Task: estimate the r²SCAN+rVV10 result for the rubidium copper hafnium selenide RbCuHfSe₃ (space group P2₁/m).
Answer: hole mass (along b) 0.35 m_e and hole mass (along [101]) 1.4 m_e

Task: estimate the r²SCAN+rVV10 result for TlSO₂Cl (space group P2₁).
Answer: hole mass (normal to the bc plane) 1.7 m_e, hole mass (along c) 3.7 m_e and hole mass (along b) 4.0 m_e